Ag1 Au1 Ni1 Sn1 (P3m1, No. 156), external pressure of 2.5 GPa; DFT-LDA; mean atomic volume: 16.3 Å3/atom